polar orthorhombic (Pca21) HfO2 with Sm on 6.25% of the cation sites and compensating vacancies on 1.56% of the O sites, stress-free, one quasi-random Hf30Sm2O63 cell, lowest unconstrained path found for polarization reversal in 32 formula units; DFT (r2SCAN) (remark: not checked against measurements); ferroelectric switching barrier: 53.5 meV per formula unit
wurtzite AlN doped with 4.17% B on the cation sites, biaxially strained (+1%) (0001) film, single Al46B2N48 SQS, coherent polarization reversal through the layered hexagonal phase; DFT (LDA) (remark: not checked against measurements); ferroelectric switching barrier: 334.0 meV per formula unit; energy difference between the reversed and initial states at fixed dopant positions: 0.0 meV per formula unit
polar orthorhombic (Pca21) ZrO2 with Sc on 6.25% of the cation sites and compensating vacancies on 1.56% of the O sites, (111) film at -2% biaxial strain, one quasi-random Zr30Sc2O63 cell, uniform polarization reversal with the polar and spacer layers swapping roles; DFT (LDA) (remark: not checked against measurements); ferroelectric switching barrier: 35.3 meV per formula unit; energy difference between the reversed and initial states at fixed dopant positions: 20.0 meV per formula unit; ferroelectric polarization Ps along c, half of the total reversal 2P_s: 56.7 μC/cm2
vacancy-compensated Ga-doped Pca2₁ Hf0.5Zr0.5O2, Ga on 18.8% of cation sites and vacancies on 4.69% of O sites, 0 GPa, one Hf13Zr13Ga6O61 quasirandom supercell, lowest of the unconstrained ferroelectric switching paths found, 32 formula units; DFT (r2SCAN) (remark: not checked against measurements); ferroelectric switching barrier: 80.9 meV per formula unit